Computed values

Task: estimate the r²SCAN+U result for Li$_2$TiV$_3$O$_8$ (R$\bar{3}$m).
Answer: real part ε$_1$ of the complex permittivity for 633 nm light 3.0 and imaginary part of the dielectric function at 633 nm 0.54

Q: What does HSE06 hybrid DFT give for SrAl$_2$S$_4$ (I422)?
A: The calculated smallest valence-to-conduction band separation at the same k-point is 5.01 eV and the calculated band-gap energy (incl. SOC) is 4.95 eV.

Task: estimate the r2SCAN meta-GGA result for Mg$_2$CuAl (P6$_3$/mmc).
Answer: shear modulus of elasticity 44.7 GPa, elastic modulus (E) 110 GPa, transverse contraction ratio 0.23, theoretical density 3.33 g/cm3, inverse volume compressibility 66.4 GPa and universal anisotropy index A^U 0.24

Q: What does r2SCAN meta-GGA give for Au6Zn2Al (C2/m)?
A: The σ$_{abs}$/V for a small spherical nanoparticle in water at λ = 400–700 nm is 18 μm²/μm³ and the σ$_{abs}$/V for a small spherical nanoparticle in water at λ = 700–1350 nm is 2.8 μm²/μm³.

Q: What does r2SCAN meta-GGA give for V$_4$Rh$_4$Pd$_5$ (I4/m)?
A: The Curie temperature is 82 K, the mean-field transition temperature T$_{MF}$ is 175 K, the paramagnetic Curie–Weiss temperature is 175 K and the bandwidth of spin-wave excitations is 212 meV.

Q: What does r²SCAN+rVV10 give for POBr$_3$ (Pnma)?
A: The energy separation between the two highest valence bands is 0.00 eV.

Q: What does r²SCAN+U give for Rb4BiPu3O12 (P-1)?
A: The average Bader volume per Rb atom is 23.1 Å3, the average Bader volume per Bi atom is 18.4 Å3, the average Bader volume per Pu atom is 14.4 Å3 and the average Bader volume per O atom is 15.0 Å3.

Q: What does HSE06 hybrid DFT give for NiAlP (F$\bar{4}$3m)?
A: The calculated band gap is 0.0 eV.

Task: estimate the r²SCAN+rVV10 result for La$_6$SbAs$_2$S$_3$ (C2/m).
Answer: σ$_{abs}$/V for a small spherical nanoparticle in water at λ = 400–700 nm 11 μm²/μm³ and σ$_{abs}$/V for a small spherical nanoparticle in water at λ = 700–1350 nm 20 μm²/μm³

Q: What does r2SCAN meta-GGA give for RaLuAgS$_3$ (C2/m)?
A: The average Bader volume per Ag atom is 21.4 Å3, the average Bader volume per Ra atom is 29.3 Å3, the average Bader volume per Lu atom is 14.2 Å3 and the average Bader volume per S atom is 28.4 Å3.

Q: What does r2SCAN meta-GGA give for SrIr$_2$Ga$_2$ (Fddd)?
A: The percentage of solar radiation absorbed by an opaque slab is 50 %, the visible transmittance T$_{vis}$ at a film thickness of 10 nm is 32 %, the bandwidth of hyperbolic dispersion is 0.00 eV and the absorptive part ε$_2$ of the interband dielectric function averaged from 800 to 2500 nm is 33.

Q: What does r²SCAN+rVV10 give for RhBi$_2$ (C2/m)?
A: The bare intraband plasma frequency ħω_p is 4.35 eV, the unscreened plasma energy (minimum over polarisation directions) is 3.75 eV, the energy of the lowest plasmon mode is 16.83 eV, the percentage of solar radiation absorbed by an opaque slab is 41 %, the visible transmittance T$_{vis}$ at a film thickness of 10 nm is 19 % and the bandwidth of hyperbolic dispersion is 0.00 eV.